According to PBEsol, RhIrBaB$_2$(100) (space group I$\bar{4}$m2) (3.9 Å thick film) has a work function of 4.44 eV.

According to r2SCAN, a slab cut parallel to the (10$\bar{1}$0) plane of InRuSc (approximately 11 Å thick, indexed in the ordered unit cell, with Cd on the outermost In sites) has a work function of 4.05 eV.

At the r2SCAN level, In$_2$AuPd(110) (space group P4/mmm) (4.7 Å thick film) (remark: doubtful: the k-mesh, or the interpolation on it, may be too coarse) shows a work function of 4.46 eV.

According to HSE06, RuTi$_3$(010) (space group Cmcm) (17.7 Å thick film) has a work function of 4.15 eV.

According to r2SCAN, a slab cut parallel to the (11$\bar{2}$0) plane of potassium hexafluoroplatinate(V) (around 7 Å in thickness) has a work function of 8.79 eV.

According to PBEsol, CuAg$_2$Mg(110) (space group Fm$\bar{3}$m) (6.7 Å thick film) (remark: doubtful: the k-mesh, or the interpolation on it, may be too coarse) has a work function of 4.26 eV.

According to r²SCAN+D3(BJ), Ga$_2$Y$_4$O(100) (space group I4/mmm) (6.7 Å thick film) has a work function of 2.85 eV.

According to r2SCAN, the (10-11) surface of AgCu8 (space group R-3) (11.3 Å film) has a work function of 4.31 eV.

According to LDA, ZnPt$_2$Sc(100) (space group I$\bar{4}$m2) (7.6 Å thick film) has a work function of 4.49 eV.

According to SCAN+rVV10, Al$_2$GaAuLa(100) (space group Imm2) (4.3 Å thick film) has a work function of 4.20 eV.

At the PBEsol level, the (001) surface of TaPt8 (space group I4/mmm) (5.9 Å film) shows a work function of 5.42 eV.

At the r2SCAN level, Cu$_2$Ge(001) (space group P4/nmm) (11.9 Å thick film) shows a work function of 4.67 eV.